Compound & Symmetry & Functional & Calculated band gap Eg [eV] & experiment \\
\hline
CaZn(CO3)2 & P-421m & PBE0 & 6.45 & - \\
La3AuO4 & P4/mmm & HSE06 hybrid DFT & 1.56 & - \\
CrC7O5NHF2 & P-1 & r2SCAN+rVV10 & 3.75 & - \\
Ca15ScSbO3(SeO3)15 & P1 & r2SCANh & 4.63 & - \\
AlP & P6_3mc & r2SCAN+rVV10 & 2.19 & AlP (F-43m): band gap = 2.45 eV (300 K, indirect) \\
Fe5Ge3B & P6_3/mcm & r2SCAN meta-GGA & 0.00 & - \\
CdP2O6N2H6 & P-3 & HSE06 hybrid DFT & 5.93 & - \\
MoO3-II & - & r2SCAN+rVV10 & 2.33 & MoO3 (Pnma): band gap = 2.9 eV (crystalline) \\